{"formula": "Sr4P2IBr", "sg": "R-3m, no. 166", "xc": "r²SCAN+rVV10", "energy above the ground-state hull [meV/atom]": 1, "cohesive energy E_c [eV per atom]": 3.98, "density [g/cm³]": 3.93, "E_form (SOC) [eV per atom]": -1.751}